Simulation summary

[rev-vdW-DF2] CCCHCHCCO adsorbed on Mo(111): shortest bond from adsorbate C to surface Mo = 2.18 Å, shortest bond from adsorbate O to surface Mo = 2.02 Å, longest C-C bond length within the adsorbate = 1.48 Å, C-H bond length within the adsorbate = 1.09 Å, C-O bond length within the adsorbate = 1.35 Å